ZrMnIn5 [P4/mmm]
functional: DFT (r2SCAN)
plasma frequency: 2.97 eV
rms Fermi velocity: 5.16 ×10⁵ m/s
resistivity times mean free path: 32.6 ×10⁻¹⁶ Ω m²
lowest plasma frequency: 2.93 eV
highest plasma frequency: 2.98 eV
resistivity times mean free path along best axis: 32.3 ×10⁻¹⁶ Ω m²

CrCuAl2 [P4/mmm]
functional: DFT (r2SCAN)
plasma frequency: 4.20 eV
rms Fermi velocity: 5.95 ×10⁵ m/s
resistivity times mean free path: 17.0 ×10⁻¹⁶ Ω m²
lowest plasma frequency: 4.15 eV
highest plasma frequency: 4.22 eV
resistivity times mean free path along best axis: 15.6 ×10⁻¹⁶ Ω m²